Calculated properties

Y4PTeSe2 (P2/m)
functional: r2SCAN meta-GGA
mean bond length at the Y site for 6-fold coordination: 2.933 Å

VMoNi4 (Pmmm), 1 + 1 superlattice
functional: r2SCAN+rVV10
average DOS within approximately ±0.4 eV of the Fermi level: 0.748 states/eV per atom

Sr2AgHgBi2 (P3m1), (1,1) superlattice
functional: r2SCAN meta-GGA
remark: doubtful: it relaxed to a cell whose proportions differ from the given one's by over 8%
cell volume per atom: 31.7 A^3/atom

ZrTiNb4Cd2 (Pmmm), (2,2) superlattice
functional: HSE06 hybrid DFT
cell volume per atom: 18.7 A^3/atom

Ag2AlGaO4 (R-3m), (2,2) superlattice
functional: r2SCAN meta-GGA
effective mass of electrons: 0.47 mₑ

niobium monoselenide (NbSe) (P-6m2)
functional: WC
average DOS within approximately ±0.4 eV of the Fermi level: 0.688 states/eV per atom

CaAu2Sn2 (C2/m)
functional: HSE06 hybrid DFT
formation energy per atom: -0.48 eV/atom

AgIn2 (P6_3/mmc)
functional: HSE06 hybrid DFT
computed bandgap: 0.00 eV
measured: AgIn2 (C16, I4/mcm): band gap = 0 eV (a metal, no gap)

Zr2Co (I4/mmm)
functional: r2SCAN meta-GGA
magnetization M: 0.49 μ_B/atom

Pt3Rh3Mg4In2 (Pmma), (2,2) superlattice
functional: PET-OMat-S (machine-learned potential)
cell volume per atom: 16.2 A^3/atom

BaCo3Pb2 (P6/mmm)
functional: PET-OMat-S (machine-learned potential)
cell volume per atom: 21.0 A^3/atom

CrRuFeGa (F-43m)
functional: DFT (PBEsol)
formation energy per atom: -0.10 eV/atom